Simulation summary

Task: estimate the PBE result for Ba2ZrTiO6 [P4/mmm] (-1% biaxial strain in the (110) plane).
Answer: V/N 14.0 Å³/atom

Q: What does PET-OMAD-S (machine-learned potential) give for SiHfS₄ [Cmmm, #65]?
A: The V/N is 19.2 Å³/atom.